Task: estimate the r²SCAN+U result for ZnMnCr2O6 (R3).
Answer: phonon free energy at 50 K 75 meV per atom, phonon free energy at 100 K 74 meV per atom, phonon free energy at 200 K 69 meV per atom, phonon free energy at 298 K 57 meV per atom, phonon free energy at 600 K -15 meV per atom and phonon free energy at 1000 K -164 meV per atom

Q: What does DFT-r2SCAN give for BaGa2SiS6 (P1)?
A: The minimum Si–S interatomic distance is 2.12 Å, the minimum Ga–S interatomic distance is 2.24 Å and the minimum Ba–S interatomic distance is 3.42 Å.

Task: estimate the r²SCAN+SOC result for p-type transport in CuAu-ordered CuInS2 (remark: The undoped crystal's own electrons and holes change the coefficient by 10 μV/K or more up to 10¹⁹ per cm³ at 600 K and up to 10²⁰ at 900 K, and the second set's often at heavier doping and lower temperature too. Those values, of which some even have their sign reversed, hang on the gap, and on giving electrons and holes the same relaxation time. r2SCAN usually makes a gap too narrow. HSE06 gives these bands a gap of 1.12 eV).
Answer: Seebeck coefficient at 300 K and a carrier concentration of 1e+18 cm⁻³ 587 μV/K, Seebeck coefficient at 300 K and a carrier concentration of 1e+19 cm⁻³ 397 μV/K, Seebeck coefficient at 300 K and a carrier concentration of 1e+20 cm⁻³ 218 μV/K and Seebeck coefficient at 300 K and a carrier concentration of 1e+21 cm⁻³ 76 μV/K

Task: estimate the DFT-r2SCAN result for NaZnHP2O7 (P-1).
Answer: average on-site force constant of Na 41 N/m, average on-site force constant of Zn 134 N/m, average on-site force constant of H 146 N/m, average on-site force constant of P 1032 N/m and average on-site force constant of O 374 N/m

Q: What does DFT-r2SCAN give for CaGaNbO5 (C2/c) (remark: has imaginary modes)?
A: The high-frequency dielectric constant is 4.19, the index of refraction is 2.05, the optical birefringence is 0.086, the below-gap reflectance is 0.118, the electronic polarisability is 12.7 Å³ per formula unit and the highest infrared-active longitudinal optical mode frequency is 826 cm⁻¹.

As measured, YbBO3 (phase not stated) has a refractive index of 1.812 (at 589 nm, middle principal value).
Task: estimate the DFT-HSE06 result for beta-YbBO3.
Answer: high-frequency dielectric constant 3.14, index of refraction 1.77, optical birefringence 0.078, below-gap reflectance 0.078 and electronic polarisability 5.67 Å³ per formula unit

Task: estimate the r²SCAN+SOC result for half-Heusler NbRuSb (F-43m) (remark: The undoped crystal's own electrons and holes change the coefficient by 10 μV/K or more up to 10¹⁸ per cm³ at 600 K and up to 10¹⁹ at 900 K, and the second set's often at heavier doping and lower temperature too. Those values, of which some even have their sign reversed, hang on the gap, and on giving electrons and holes the same relaxation time. HSE06 gives these bands a gap of 1.00 eV).
Answer: intrinsic electron or hole concentration at 300 K 7.4e+14 cm⁻³, intrinsic electron or hole concentration at 600 K 5e+17 cm⁻³ and intrinsic electron or hole concentration at 900 K 6e+18 cm⁻³

Q: What does DFT-r2SCAN give for CdSiN2 (I-42d)?
A: The frequency of the most intense Raman mode is 587 cm⁻¹, the integrated intensity of the strongest Raman line as a percentage of the total is 62, the scattering efficiency of the strongest Raman line is 77 ×10⁻⁹ per cm per sr, the total Raman scattering efficiency is 120 ×10⁻⁹ per cm per sr and the average electronic contribution to the dielectric constant is 5.35.

Q: What does DFT-HSE06 give for Ba6SeS5 (C2/m)?
A: The high-frequency dielectric constant is 4.36, the index of refraction is 2.09, the optical birefringence is 0.001, the below-gap reflectance is 0.124 and the electronic polarisability is 50.3 Å³ per formula unit.

Task: estimate the r²SCAN+SOC result for n-type carriers in Sr3ZnO4 (Cmmm).
Answer: Seebeck coefficient at 300 K and a carrier concentration of 1e+18 cm⁻³ -356 μV/K, Seebeck coefficient at 300 K and a carrier concentration of 1e+19 cm⁻³ -170 μV/K and Seebeck coefficient at 300 K and a carrier concentration of 1e+20 cm⁻³ -49 μV/K

Task: estimate the DFT-r2SCAN result for NaCuO (I4/mmm).
Answer: ΔH_f -1.1 eV/atom

Q: What does r²SCAN+rVV10 give for Cs2ZrSe3 (Cmcm) (at 300 K)?
A: The phonon frequency at 50% of cumulative κ_lat (grain size 100 nm) is 110 cm⁻¹ and the phonon frequency at 90% of cumulative κ_lat (grain size 100 nm) is 229 cm⁻¹.

Q: What does DFT-r2SCAN give for Zn3V2O8 (C2/c)?
A: The thermal expansion contribution to the band gap temperature coefficient at 300 K is 0.08 meV/K, the lattice expansion contribution to the zero-point renormalization of the band gap is 8 meV and the thermal expansion (TE) correction to the static-lattice bandgap at 300 K is 25 meV.

Task: estimate the HSE06+SOC result for p-type transport in ZnPSeS2 (C2/m).
Answer: maximum power factor per unit relaxation time (PF/τ) at 300 K 14 ×10¹⁰ W/(m K² s), maximum power factor per unit relaxation time (PF/τ) at 600 K 27 ×10¹⁰ W/(m K² s) and maximum power factor per unit relaxation time (PF/τ) at 900 K 38 ×10¹⁰ W/(m K² s)

Q: What does DFT-r2SCAN give for CaHfSiO5 (C2/c) (remark: has imaginary modes)?
A: The high-frequency dielectric constant is 3.34, the index of refraction is 1.83, the optical birefringence is 0.067, the below-gap reflectance is 0.086, the electronic polarisability is 10.6 Å³ per formula unit and the highest infrared-active longitudinal optical mode frequency is 1005 cm⁻¹.

Task: estimate the r²SCAN+SOC result for n-type carriers in KNaS2O7 (P-1).
Answer: Seebeck coefficient at 300 K and a carrier concentration of 1e+18 cm⁻³ -425 μV/K, Seebeck coefficient at 300 K and a carrier concentration of 1e+19 cm⁻³ -233 μV/K and Seebeck coefficient at 300 K and a carrier concentration of 1e+20 cm⁻³ -80 μV/K